Calculated properties

According to r2SCAN, Ce₂MgZr₅N₁₀ (Cm) has an elastic shear modulus of 108 GPa and a modulus of elasticity of 274 GPa.

At the r2SCAN level, Zn₂Ti₃Ta₂O₁₃(0 0 1) (P1̄) shows an E_vac − E_VBM of 6.60 eV.

At the r²SCAN+rVV10 level, K2B4C5N3 (Amm2) shows a magnetic moment of 0.00 Bohr magnetons per atom.

According to r2SCAN, Ti₃TaN₄ (Pm3̄m) has an elastic shear modulus of 195 GPa and a modulus of elasticity of 484 GPa.

According to HSE06+D3, Cd₂SiTe₄ (I4̄) has a formation enthalpy of -0.31 eV atom⁻¹.

According to r2SCAN, SrAgTiTaO₆ (P2₁) (spin-restricted) has a ρ of 7.15 g/cm^3 and a cohesive energy of 6.28 eV atom⁻¹.

At the r2SCAN level, BaCaLuSi₂O₂N₂F₅ (I4̄) shows a formation enthalpy of -3.09 eV atom⁻¹.

According to r2SCAN, YCu₃Al₂O₆ (C2/m) has a bulk elastic modulus of 161 GPa.

According to PBEsol, KBaPt₃AuTl₂In₂(1 0 0) (Pm) has a surface energy per unit area of 0.63 J/m2.

At the r2SCAN level, Zn₂GaO₂N (Cmc2₁) shows an elastic shear modulus of 63 GPa and a modulus of elasticity of 167 GPa.

According to r2SCAN, Zr₂ON₂(2 0 1̄) (C2/m) has an E_vac − E_VBM of 6.14 eV.

According to r2SCAN, CsAlAs₂Se₄S (P1) has a cell volume per atom of 30.9 Å³ per atom.

At the r2SCAN level, HfV₂₆ (Im3̄m) shows a bulk elastic modulus of 146 GPa.

At the r2SCAN level, LiBaBeO(BO3) (P31c) shows a magnetic moment of 0.00 Bohr magnetons per atom.

According to r2SCAN, Cu₂AuBeZn (I4mm) has a cell volume per atom of 12.4 Å³ per atom.

According to the study of a defect in HSE06 (with r²SCAN+rVV10's lattice and size correction), substitutional Br on the Te site in BiMg₂HgAl₅Te₉ (P1) has a HSE06 bromine donor ionization energy of 0.93 eV, a HSE06 acceptor ionisation energy of the defect, measured from the top of the valence band of 1.45 eV and a distance of the deepest charge transition level from the closer band edge, calculated with HSE06 of 0.93 eV.